DFT results

Ba6BiScB6O18 (#148), (11-20) face; r2SCAN+rVV10 (remark: about 2.1 eV more on a face of like energy); ionization energy (IE) calculated with a semilocal XC functional 3.41 eV; EA (semi-local DFT) -0.95 eV
WSiO5 (#85), (0 0 1) face; r2SCAN+U+rVV10; ionization energy (IE) calculated with a semilocal XC functional 9.08 eV; EA (semi-local DFT) 5.21 eV
AlCd2LiTe4 (#121), (1 1 0) face; r2SCAN+rVV10 (remark: about 0.4 eV less on a face of like energy); ionization energy (IE) calculated with a semilocal XC functional 5.78 eV; EA (semi-local DFT) 3.53 eV
NdScB2O6 (#148), (01-12) face, against: SiC; r²SCAN (remark: 4f levels left out); ionization energy (IE) calculated with a semilocal XC functional 7.90 eV; EA (semi-local DFT) 2.78 eV